{"formula": "Mo2S5TeW", "sg": "Cm, monoclinic", "xc": "HSE06+D3(BJ)", "calculated E_g^dir [eV]": 2.028, "harmonic mean of the directional hole effective masses [m_e]": 0.719}
{"formula": "BiSSbTe2", "sg": "Cm, monoclinic", "case": "-1% uniaxial strain along [010]", "xc": "LMBJ", "calculated E_g^dir [eV]": 0.772}
{"formula": "BeCdO2", "sg": "I-42d", "xc": "WC", "calculated E_g^dir [eV]": 1.477}
{"formula": "Bi2BrISe2", "sg": "Pm, monoclinic", "case": "+1.6% uniaxial strain along [001]", "xc": "DD-r2SCANH", "calculated E_g^dir [eV]": 2.500}
{"formula": "BiNa3O9Ta2", "sg": "P-3m1, trigonal", "xc": "SCAN", "calculated E_g^dir [eV]": 2.695}
{"formula": "Br4ClISc2", "sg": "Cm, monoclinic", "xc": "HSE06+D3", "calculated E_g^dir [eV]": 4.008}
{"formula": "silver tantalate (AgTaO3)", "sg": "C2/m, monoclinic", "case": "-0.8% biaxial strain in the (010) plane", "xc": "HISS", "calculated E_g^dir [eV]": 4.032}
{"formula": "yttrium oxyselenide (Y2O2Se)", "sg": "P-3m1, trigonal", "case": "+1.2% biaxial strain in the (0001) plane", "xc": "LDA", "calculated E_g^dir [eV]": 2.399}
{"formula": "N2NaTa", "sg": "I-42d, tetragonal", "xc": "GW (G0W0@r2SCAN)", "calculated E_g^dir [eV]": 3.950}
{"formula": "CsIO6Ti", "sg": "P312, trigonal", "xc": "PBEsol", "calculated E_g^dir [eV]": 1.884}
{"formula": "CdGaSbTe", "sg": "R3m, rhombohedral", "case": "+2.25% biaxial strain in the (0001) plane, other dimensions held", "xc": "r2SCAN", "remark": "doubtful: the gap is so narrow that the bands may be crossed or inverted", "calculated E_g^dir [eV]": 0.026}
{"formula": "NaPSn", "sg": "R3m, rhombohedral", "xc": "LDA", "calculated E_g^dir [eV]": 1.040}